Ca2SSe3Sr4Te2 (C2/m) by DFT (PBEsol) → alloy formation enthalpy from the C2/m parent compounds Ca6SSe3Te2 and Sr6SSe3Te2 29.36 meV per atom, directional harmonic mean hole mass ⟨1/m_h*⟩⁻¹ 0.372 m0
intermetallic AuAg (100) surface (Pmma), 11.9 Å thick by v2-sregTM → average DOS within approximately ±0.2 eV of the Fermi level 0.300 states/eV per atom
CrAsSe (P213) by DFT (PBEsol) → highest spin magnetic moment among all atomic sites 2.856 μ_B
iron silicide Fe13Si3 (Pm-3m) by WC → average DOS within approximately ±0.4 eV of the Fermi level 0.943 states/eV per atom, near-E_F spin polarization 21.38 %, highest spin magnetic moment among all atomic sites 2.342 μ_B